{"compound": "InGaZnO4", "space_group": "P2/m, No. 10", "system": "pair made of substitutional tin on the gallium site and substitutional nitrogen on the oxygen site, with an ordered cation distribution, O site with local environment 2 Ga + 2 Zn, mean neighbour distance 2.03 Å, net spin moment 1 μB when the charge is +1 and 0 μB when it is 0, in a metastable geometry when it is 0", "method": "HSE", "charge-state transition level (+/0) referenced to the VBM [eV]": 1.36, "donor ionization energy (+/0) [eV]": 1.66}
{"compound": "Si(OSiH3)(SiH3)2-H cluster (model of silicon's native oxide) with its Si-H bond oxidized by H2SO5 in water", "system": "extra explicit H2O: 3, etchant: 1 M and preassociated, oxidation: single-step", "method": "PBE0-D3(BJ)/SMD//B3LYP-D4", "remark": "this method missed its lab check; another saddle is lower in this method", "Gibbs energy of activation at 25 °C taken as the largest increase from the reactants or any preceding minimum [kJ mol⁻¹]": 120.9, "log10(k_Eyring/s⁻¹) per bond at 25 °C with 1 mol/L pre-associated etchant": -8.4}
{"compound": "amorphous SiO2 (low density)", "system": "reaction Si-O + HCl → Si-Cl + H-O of one molecule with one Si-O bond, site selected as typical, Si–O distance 1.62 Å, first shell of 4 O for the attacked Si and 2 Si for the leaving O, Si–O–Si = 129°", "method": "r2SCAN on r2SCAN+rVV10 geometries", "remark": "barely checked against measurements; the glass is a bond-switching model; probably about 0.2 eV too low, to judge by coupled cluster on molecules", "ΔE‡ (relative to the separated gas molecule and glass) [eV]": 1.80, "barrier height from the molecule's lowest-energy configuration adjacent to the bond [eV]": 1.88}
{"compound": "V_Si defect near SiO2-covered Si(001) (model 3)", "system": "0.5 Å into the Si from interface 1, Si coordination 4", "method": "HISS", "remark": "one site in one model; includes a wider rearrangement of the stack; its rebonding leaves an atom further out short of a bond; the same calculation in HSE06 missed its lab check", "U_eff = E(q+1) + E(q−1) − 2E(q) at q = -1 [eV]": -0.05}
{"compound": "C", "space_group": "Fd-3m, No. 227", "system": "gold at a substitutional site, charge -1, spin 1, about C3v symmetry, nucleus: C with 4 C at 1.47 to 1.56 Å, 2.66 Å from the atom with the most spin, mean of 3 alike", "method": "PBEsol on HSE06 geometries", "¹³C isotropic hyperfine parameter a_iso [MHz]": -5.01, "axial component b of the carbon-13 hyperfine tensor (A∥ = a + 2b) [MHz]": 0.39, "net spin within the atom's Voronoi cell [electrons]": 0.000}
{"compound": "short-circuited metal-insulator-metal stack (metal: Pt(111), insulator: wurtzite Al0.67Sc0.33N(0001))", "system": "8 cation planes thick, ordered alloy with zigzag chains of the rarer cation, fcc Pt strained to fit the film, abrupt single-domain model, polarized from bottom to top, with one added H atom in the top electrode, one per 55 Å², neutral cell, planes counted from the interface that the polarization points away from", "method": "r2SCAN+rVV10", "remark": "not checked against measurements", "electronic density of states D(E_F) in cation layer 1 [per eV per cation]": 0.020, "electronic density of states D(E_F) in cation layer 2 [per eV per cation]": 0.0025, "electronic density of states D(E_F) in cation layer 3 [per eV per cation]": 0.00031, "electronic density of states D(E_F) in cation layer 4 [per eV per cation]": 8.6e-05, "electronic density of states D(E_F) in cation layer 5 [per eV per cation]": 0.00030, "electronic density of states D(E_F) in cation layer 6 [per eV per cation]": 0.00071}
{"compound": "rutile SnO2", "system": "substitutional bismuth on the tin site, μ_tot(q = +1) = 0 μB, μ_tot(q = 0) = 1 μB", "method": "r²SCAN", "remark": "such energies were too low in their lab check", "Franck-Condon photoionization energy for electron release from charge 0 [eV]": 1.11, "E_em for hole capture at q = 0 (vertical, if radiative) [eV]": 0.66}
{"compound": "gaseous GeH(NMe2)2", "system": "name: bis(dimethylamido)hydridogermanium", "method": "binary-encounter-Bethe (BEB) theory on G0W0 levels//ωB97X-D3(BJ)", "remark": "not checked against measurements", "total EI cross section (50 eV) [Å²]": 20.9, "total EI cross section (70 eV) [Å²]": 21.8, "total EI cross section (100 eV) [Å²]": 20.9, "total EI cross section (200 eV) [Å²]": 16.3, "total EI cross section (500 eV) [Å²]": 9.40, "total EI cross section (1000 eV) [Å²]": 5.66}